Calculated properties

With r²SCAN, we obtain for the (B_{C}–Hᵢ) defect complex in diamond (carbon) (global-minimum configuration found for each charge state) (remark: the pair may not be bound) a relaxation volume (charge -1, Fermi level at the valence band top) of 6.7 Å³, a relaxation volume (charge -1, Fermi level at the conduction band bottom) of 5.9 Å³, a slope of the formation energy with tensile biaxial strain in the (001) plane (charge -1, Fermi level at the valence band top, minimum over orientations) of -350 meV/%, a slope of the formation energy with tensile biaxial strain in the (001) plane (charge -1, Fermi level at the valence band top, maximum over orientations) of -314 meV/%, a slope of the formation energy with tensile strain under uniaxial stress along [110] (charge -1, Fermi level at the valence band top, minimum over orientations) of -281 meV/% and a slope of the formation energy with tensile strain under uniaxial stress along [110] (charge -1, Fermi level at the valence band top, maximum over orientations) of -61 meV/%.
Calculations on interstitial Ru in monoclinic HfO2 (space group P21/c) (in its lowest form at each charge) with HSE (remark: not checked against measurements) yield a relaxation volume (charge +1, Fermi level at the valence band top) of 8.8 Å³ and a relaxation volume (charge +1, Fermi level at the conduction band bottom) of 8.8 Å³.